DFT results

crystal & space group & theory & net spin moment [μB per atom] \\
\hline
SrGaOsO$_{6}$ & P312 & r²SCAN & 0.0 \\
Mg$_{6}$RuTe$_{2}$ & P$\bar{6}$2m & r²SCAN & 0.0 \\